{"formula": "monoclinic tantalum(V) oxide", "sg": "C2/m", "case": "P = 12 GPa", "xc": "B1WC", "calculated band gap [eV]": 3.49, "measured": "Ta2O5 (phase not stated) at ambient pressure: band gap 3.9 eV"}